DFT results

Q: What does r2SCAN meta-GGA give for LaThCo4B4 (space group P4/mmm)?
A: The r2SCAN full-QHA average linear CTE at 300 K is 7.2 ppm/K and the proportion of the positive part of the thermal expansion coefficient α at 300 K cancelled by phonons with Grüneisen parameter γ < 0, from the r2SCAN functional is 0.00 %.